At the DFT-PBEsol level, the (110) surface of Y4CN (space group Imma) (10.0 Å film) shows a WF of 2.79 eV.

At the r²SCAN+rVV10 level, Sc<sub>3</sub>GaN<sub>4</sub> (space group Pmmm, no. 47) shows a calculated max. energy gap near E<sub>F</sub> of 0.770 eV and a calculated E<sub>LUMO</sub> − E<sub>HOMO</sub> of 0.770 eV.

According to optB86b-vdW, Al replacing Si (Al<sub>Si</sub>) in SiTe (space group R-3m, no. 166) (1 in 14) (remark: doubtful: it includes the strain energy of another functional's geometry) has a substitution energy of -0.68 eV.

According to hybrid DFT (HSE06), rock salt NpTe has a max. atomic spin moment m<sub>s</sub> of 3.849 Bohr magnetons.